Calculated properties

According to GGA-PBEsol, Cu2Ni2ScZn [Cmmm, no. 65] has a modulus of rigidity of 63 GPa and a Young's modulus (Y) of 165 GPa. According to r²SCAN+rVV10, TcBr3 [Pmmn] has a modulus of rigidity of 9 GPa and a Young's modulus (Y) of 23 GPa. According to r²SCAN+U, RbTlCu2O2 [P-4m2] has a modulus of rigidity of 9 GPa and a Young's modulus (Y) of 23 GPa. At the r²SCAN level, B4CTi3 [P6_3/mmc, no. 194] shows a modulus of rigidity of 246 GPa and a Young's modulus (Y) of 559 GPa. At the r²SCAN level, NOsV3 [Pm-3m, no. 221] shows a modulus of rigidity of 81 GPa and a Young's modulus (Y) of 221 GPa. According to r²SCAN, SrLaSe2 [P4/mmm] has a modulus of rigidity of 35 GPa and a Young's modulus (Y) of 87 GPa. According to r²SCAN, Ge2LaPt [Immm, no. 71] has a modulus of rigidity of 61 GPa and a Young's modulus (Y) of 155 GPa. According to r²SCAN, CoO4RhSr [Pnma, no. 62] has a modulus of rigidity of 100 GPa and a Young's modulus (Y) of 256 GPa. At the r²SCAN+D4 level, Li2TeO3 (lithium tellurite) [P-1, no. 2] shows a modulus of rigidity of 21 GPa and a Young's modulus (Y) of 50 GPa. At the r²SCAN level, O2SbTl [P2/c, no. 13] shows a modulus of rigidity of 13 GPa and a Young's modulus (Y) of 32 GPa. At the GGA-PBEsol level, As2Ge2Mo5 [C2/m, no. 12] shows a modulus of rigidity of 90 GPa and a Young's modulus (Y) of 228 GPa. At the r²SCAN level, orthorhombic CoGeMn shows a modulus of rigidity of 64.8 GPa and a Young's modulus (Y) of 170 GPa. At the r²SCAN level, CdO2P2Th2 [P-4m2, no. 115] shows a modulus of rigidity of 62 GPa and a Young's modulus (Y) of 156 GPa. According to r²SCAN, Al2FePt [P4/mmm, no. 123] has a modulus of rigidity of 80 GPa and a Young's modulus (Y) of 208 GPa. At the r²SCAN+rVV10 level, ZnN2O2F4 [Pmmn] shows a modulus of rigidity of 21 GPa and a Young's modulus (Y) of 56 GPa. At the r²SCAN level, GeIY [P-3m1, no. 164] shows a modulus of rigidity of 7 GPa and a Young's modulus (Y) of 18 GPa. According to r²SCAN, AuPd2Ra2 [Cmcm, no. 63] has a modulus of rigidity of 16 GPa and a Young's modulus (Y) of 42 GPa. According to r²SCAN, K4Pt3S5 [P6_3/mcm, no. 193] has a modulus of rigidity of 12 GPa and a Young's modulus (Y) of 31 GPa. At the r²SCAN+rVV10 level, Ge2SiI6 [R-3] shows a modulus of rigidity of 11 GPa and a Young's modulus (Y) of 28 GPa. At the r²SCAN level, HfTiO4 (hafnium titanate) [P-1, no. 2] shows a modulus of rigidity of 75 GPa and a Young's modulus (Y) of 199 GPa. According to r²SCAN, N7Zr8 [C2/m, no. 12] has a modulus of rigidity of 134 GPa and a Young's modulus (Y) of 338 GPa. At the r²SCAN level, Ca6Sn2NCl [Fm-3m] shows a modulus of rigidity of 37 GPa and a Young's modulus (Y) of 87 GPa. At the r²SCAN+rVV10 level, NaRb2S2SbSe2 [Fmm2, no. 42] shows a modulus of rigidity of 9 GPa and a Young's modulus (Y) of 23 GPa. According to r²SCAN, Ba2H6Ru [Fm-3m, no. 225] has a modulus of rigidity of 23 GPa and a Young's modulus (Y) of 58 GPa.